Simulation summary

YMg2SbO6 (space group C2/m), (10-1) surface by r2SCAN => E_surf 1.20 J m⁻²